First-principles data

When Mn<sub>5</sub>Sr<sub>5</sub>O<sub>13</sub> (100) (P4/m, no. 83) is calculated with r2SCAN+rVV10, the surface energy is 1.41 J/m2.